Computed values

DFT (LDA) predicts that an antiparallel bilayer of CdI2-type ZnBr2 on ZrSe2 sliding from AbC AcB to AbC BaC stacking (sites lettered from the bottom, anions in capitals, strained to a common lattice) (remark: not checked against measurements; rough, as the gap is nearly or fully closed) has a change in the potential step ΔV = V(vacuum above) − V(vacuum below) of -122.0 mV, a reversible 2D polarisation P⊥ (half the absolute change in perpendicular dipole moment per unit area) of 0.540 pC/m, a sliding energy barrier from AbC AcB stacking of 21.37 meV per unit cell, an area-normalized sliding barrier from AbC AcB stacking of 1.817 meV Å⁻², a sliding energy barrier from AbC BaC stacking of 5.26 meV per unit cell and a τ_max for interlayer sliding out of AbC AcB stacking of 373 MPa.
HSE06-D3(BJ) on r2SCAN+rVV10 geometries gives an antiparallel bilayer of GaSe-type AlS on HfS2 sliding from AbC AccA to AbC BaaB stacking (stacking sequence read from the bottom up, capital letters denote anions, lattice-matched by strain) (remark: not checked against measurements) a change in the potential step ΔV = V(vacuum above) − V(vacuum below) of -15.3 mV and a reversible 2D polarisation P⊥ (half the absolute change in perpendicular dipole moment per unit area) of 0.068 pC/m.
r2SCAN+rVV10 gives a bilayer of GaSe-type Ga2SeTe (Te-Ga-Ga-Se from the bottom) on ZrSe2 sliding from AbC AbbA to AbC BccB stacking (stacking sequence read from the bottom up, capital letters denote anions, lattice-matched by strain) (remark: not checked against measurements; rough, as the gap is nearly or fully closed) a change in the potential step ΔV = V(vacuum above) − V(vacuum below) of -68.4 mV, a reversible 2D polarisation P⊥ (half the absolute change in perpendicular dipole moment per unit area) of 0.303 pC/m, an interlayer binding energy (in AbC AbbA stacking) of 16.69 meV/Å², an interlayer sliding barrier for sliding away from AbC AbbA stacking of 21.43 meV per unit cell, an energy barrier per interface area for sliding out of AbC AbbA stacking of 1.666 meV Å⁻² and an interlayer sliding barrier for sliding away from AbC BccB stacking of 8.20 meV per unit cell.
HSE06-D3(BJ) on r2SCAN+rVV10 geometries predicts that a bilayer of GaSe-type In2SeTe (Se-In-In-Te from the bottom) sliding from AbbA BaaB to AbbA CbbC stacking (stacking listed bottom to top, anions in uppercase) (remark: not checked against measurements) has a change in the potential step ΔV = V(vacuum above) − V(vacuum below) of 7.8 mV and a reversible 2D polarisation P⊥ (half the absolute change in perpendicular dipole moment per unit area) of 0.035 pC/m.
HSE06-D3(BJ) on r2SCAN+rVV10 geometries predicts that a SnSSe (Se-Sn-S from the bottom) on PtSe2 bilayer sliding from AbC AcB to AbC BaC stacking (stacking sequence read from the bottom up, capital letters denote anions, lattice-matched by strain) (remark: not checked against measurements) has a change in the potential step ΔV = V(vacuum above) − V(vacuum below) of -142.6 mV and a reversible 2D polarisation P⊥ (half the absolute change in perpendicular dipole moment per unit area) of 0.631 pC/m.
HSE06-D3(BJ) on r2SCAN+rVV10 geometries predicts that a WSSe homobilayer with atomic sequence S-W-Se-Se-W-S from the bottom, on the sliding pathway from AbA BcB to AbA CaC (at 1 GPa vertical pressure, sites listed from the bottom up, capitals for anions) (remark: not checked against measurements) has a change in the potential step ΔV = V(vacuum above) − V(vacuum below) of 89.9 mV and a reversible 2D polarisation P⊥ (half the absolute change in perpendicular dipole moment per unit area) of 0.398 pC/m.
HSE06-D3(BJ) on r2SCAN+rVV10 geometries predicts that the ZrSSe/SnS2 heterobilayer (ZrSSe on top, ordered Se-Zr-S from the bottom) under interlayer sliding from AbC AbC to AbC BcA stacking (stacking sequence read from the bottom up, capital letters denote anions, lattice-matched by strain) (remark: not checked against measurements) has a change in the potential step ΔV = V(vacuum above) − V(vacuum below) of 42.8 mV and a reversible 2D polarisation P⊥ (half the absolute change in perpendicular dipole moment per unit area) of 0.189 pC/m.
HSE06-D3(BJ) on r2SCAN+rVV10 geometries gives a bilayer of H-WSeTe (Se-W-Te from the bottom) on H-WSeTe (Te-W-Se from the bottom) sliding from AbA BcB to AbA CaC stacking (sites lettered from the bottom, anions in capitals) (remark: not checked against measurements) a change in the potential step ΔV = V(vacuum above) − V(vacuum below) of 123.3 mV and a reversible 2D polarisation P⊥ (half the absolute change in perpendicular dipole moment per unit area) of 0.546 pC/m.
optB86b-vdW gives a bilayer of boron phosphide on WSSe (S-W-Se from the bottom) sliding from AbA Bc to AbA Ca stacking (stacking sequence read from the bottom up, capital letters denote anions, lattice-matched by strain) (remark: not checked against measurements; only one of the two stackings is stable, so it can't switch) a change in the potential step ΔV = V(vacuum above) − V(vacuum below) of 41.3 mV and a reversible 2D polarisation P⊥ (half the absolute change in perpendicular dipole moment per unit area) of 0.183 pC/m.
HSE06-D3(BJ) on r2SCAN+rVV10 geometries predicts that a bilayer of PtSSe (S-Pt-Se from the bottom) sliding from AbC AcB to AbC BaC stacking (sites lettered from the bottom, anions in capitals) (remark: not checked against measurements) has a change in the potential step ΔV = V(vacuum above) − V(vacuum below) of -184.4 mV and a reversible 2D polarisation P⊥ (half the absolute change in perpendicular dipole moment per unit area) of 0.816 pC/m.